Computed values

CuMn4P4Rb3 (space group I4/mmm, #139) by r²SCAN → calculated minimum direct band gap 1.11 eV
Cs2F6Ge (space group Fm-3m, #225) by GGA-PBE → calculated minimum direct band gap 6.05 eV